Calculated properties

With ωB97M-V//ωB97X-D3(BJ), we obtain for gaseous YI3 (name: yttrium triiodide) an Y 4d AO contribution to the excess-electron MO (optimized anion) of 52 %, an Y 5s AO contribution to the excess-electron MO (optimized anion) of 32 %, a fraction of the relaxed anion's excess-electron orbital outside the occupied free-atom shells of 15 % and a r_rms (added-electron orbital, anion at its optimized geometry) of 2.0 angstrom.